a-SiO2 functionalized with OH at 4.1 groups/nm², F atom (in F3Nb; bonded to Nb; one of 3 alike) of the adsorbed product of the step O-H* + O-NbF4* → (O)2NbF3* + HF (earlier: NbF5 monomer binds at O-H and loses F as HF), surface coverage 0.69 nm⁻² by r²SCAN+rVV10 (remark: one small patch, and a learned potential made the glass; the surface is metastable, as it has a lower form; the product may have lower forms) → d_F-Nb 1.90 Å, vertical position with respect to the top non-H surface atom prior to adsorption -1.5 Å